{"formula": "hydrogen-covered silicon (001)-2×1 surface containing rebonded SB steps", "case": "reaction SnH4(g) + H* → SnH3* + H2(g) (exchange with a surface group; the two bonds swap partners) at a surface Si atom that is rebonded to a step, 4.73 nm² cell", "xc": "HSE06-D3(BJ)//r2SCAN+rVV10 with a CCSD(T) cluster correction", "remark": "not checked against measurements; a lower path may exist", "activation energy from the adsorbed state [eV]": 2.53, "ETS relative to separated reactants [eV]": 2.20, "Ea,rev (from adsorbed products) [eV]": 2.77, "energetic span of the reaction path, desorption included (largest rise from any state to a later one) [eV]": 2.53}